First-principles data

We ran r2SCAN+rVV10 shifted to the HSE06 gap on C5H13ClN2O in P2_1 and found that its refractive index n (λ → ∞) is 1.61, its ion-clamped dielectric constant is 2.58, its refractive index at 589 nm is 1.62, its birefringence in the long-wavelength limit is 0.084, its birefringence value (Δn) at λ = 589 nm is 0.089 and its V-number is 59.

We ran r2SCAN+rVV10 on C7H9BrCuN in C2/c and found that its nearest-neighbour bond length d(H–C) is 1.08 Å, its nearest-neighbour bond length d(N–C) is 1.34 Å, its dNN(C–C) is 1.39 Å, its nearest-neighbour bond length d(N–Cu) is 1.97 Å and its nearest-neighbour bond length d(Cu–Br) is 2.45 Å.

We ran r2SCAN shifted to the HSE06 gap on brannerite-type MgV2O6 in C2/m and found that its refractive index n (λ → ∞) is 2.21, its ion-clamped dielectric constant is 4.89, its refractive index at 589 nm is 2.30, its birefringence in the long-wavelength limit is 0.244, its birefringence value (Δn) at λ = 589 nm is 0.278 and its V-number is 18.

We ran r²SCAN on YTiRu2 in P4/mmm and found that its average atomic basin volume of yttrium from Bader analysis is 13.9 Å³, its average atomic basin volume of titanium from Bader analysis is 9.7 Å³ and its average atomic basin volume of ruthenium from Bader analysis is 21.9 Å³.

We ran r²SCAN on 2H delafossite CuGaO2 and found that its in-plane electron effective mass m*ab is 0.57 m_e and its electron effective mass along the c axis is 0.40 m_e.

When AgTaF6 (silver tantalum fluoride) in C2/m is calculated with r2SCAN shifted to the HSE06 gap, the refractive index at 589 nm for light polarized at 31° to a is 1.53, the refractive index n along [010] at λ = 589 nm is 1.55 and the refractive index n for 589 nm light polarised at 55° to the c axis is 1.55.

When SmNiSb2 in P4/nmm is calculated with r²SCAN, the unscreened free-carrier plasma energy ħω_p is 3.98 eV, the unscreened plasma energy (minimum over polarisation directions) is 2.33 eV, the first (lowest) plasmon energy is 15.91 eV, the plasmonic figure of merit −ε′/ε″ at 633 nm is 0.09, the solar absorptivity of the opaque material is 41 % and the VLT (10 nm film) is 35 %.

We ran r²SCAN on PbCdF6 (lead cadmium fluoride) in R-3 and found that its elastic constant C11 is 29.4 GPa, its elastic constant C12 is 2.2 GPa, its elastic constant C13 is 20.1 GPa, its elastic constant C33 is 51.9 GPa, its elastic constant C44 is 27.7 GPa and its elastic constant C14 is -12.1 GPa.

When ScSbO3 in C2/c is calculated with r²SCAN, the me* at 2° from [10−1] is 0.51 m_e, the effective electron mass m*e (∥ [101]) is 0.88 m_e and the effective mass of electrons along the crystallographic b axis is 1.0 m_e.

We ran r²SCAN on CuMn2S4 (copper manganese sulfide) in Fd-3m and found that its reflectivity for light of wavelength 450 nm is 40 %, its reflectivity for light of wavelength 550 nm is 31 %, its reflectivity for light of wavelength 633 nm is 41 % and its reflectivity for light of wavelength 650 nm is 42 %.

We ran r2SCAN+rVV10 on C15H12O2S in P-1 and found that its elastic constant C45 is -1.0 GPa, its elastic constant C46 is -0.5 GPa and its elastic constant C56 is 0.9 GPa.

When LiRhTeO6 in P-31c is calculated with r²SCAN, the net magnetic moment μ is 0.00 Bohr magnetons per atom.